DFT results

With PET-OMAD-S (machine-learned potential), we obtain for the V_Hf (q = 0) defect in L12 HfIr3 (32-atom cell, Hf-rich) an E_form of 6.06 eV.